In2Ge2O5 (space group P-3m1) by HSE06 -> onset of strong absorption (10 per μm) 2.337 eV, reflectance at 589 nm 25.27 %, refractive index at 589 nm 3.013, extinction coefficient at 589 nm 0.148, refractive index at 193 nm 2.084, extinction coefficient at 193 nm 1.889
SrCaAs4O8 (space group Cm) by mBJ -> onset of strong absorption (10 per μm) 4.810 eV, reflectance at 589 nm 9.312 %, refractive index at 589 nm 1.878, extinction coefficient at 589 nm 0.000, refractive index at 193 nm 2.235, extinction coefficient at 193 nm 0.407